First-principles data

compound	space group	system	functional	remark	result
Ag4CuBr5	R3m, no. 160	-	hybrid DFT (HSE06)	-	E_f -0.55 eV/atom
PbHg2ZnTe4	R3m	-	evGW0@r2SCAN	-	calculated band-gap energy 0.78 eV
strontium bromide	R-3m, no. 166	-	BEEF-vdW	-	Voigt–Reuss–Hill shear modulus 5.43 GPa; Hill-averaged Young's modulus 14.10 GPa; elastic constant C11 29.74 GPa; elastic constant C12 9.16 GPa; elastic constant C13 6.72 GPa
SrMg2InGe	I4mm, no. 107	at a pressure of 3 GPa	MS-B86bl	-	near-Fermi-level density of states (DOS, window half-width ≈ 0.2 eV) 0.256 states/eV per atom
Ti4C3Sn	R-3m, no. 166	-	DFT (r2SCAN)	-	near-Fermi-level density of states (DOS, window half-width ≈ 0.2 eV) 0.393 states/eV per atom
Hf2TiIrO8	C2/m, no. 12	under biaxial strain of -4.5% in the (001) plane	DFT (r2SCAN)	-	near-Fermi-level density of states (DOS, window half-width ≈ 0.4 eV) 0.251 states/eV per atom; spin polarisation of the electronic states near the Fermi level -68.55 %; largest local magnetic moment (spin contribution) 0.634 μ_B; strain-induced change in total energy 43.82 meV per atom; average of the two in-plane principal stresses (tension taken as positive) -13.11 GPa
SnTe	F-43m	-	DFT (r2SCAN)	-	median optical transition energy E_med 2.808 eV; ΔE relative to the NiAs-type structure 246.6 meV per atom
NbNi7	Fm-3m, no. 225	lattice parameters set to NbRh7 values	DFT (r2SCAN)	-	near-Fermi-level density of states (DOS, window half-width ≈ 0.2 eV) 1.101 states/eV per atom; spin polarisation of the electronic states near the Fermi level -81.12 %; largest local magnetic moment (spin contribution) 1.028 μ_B
FeCoMn2	Pmmm	on the lattice of FeCoPt2	DFT (PBEsol)	doubtful	magnetic moment per atom 2.58 μB/atom
barium ruthenate	P21/m, no. 11	-	SCAN+rVV10	-	E_f -1.99 eV/atom
LaCuF6	R-3m	on the lattice of AcCuF6	TASK	-	magnetic moment per atom 0.25 μB/atom
SrMoTeO6	P312, no. 149	lattice parameters set to SrMnTeO6 values	DFT (r2SCAN)	-	electron band mass 2.66 m_e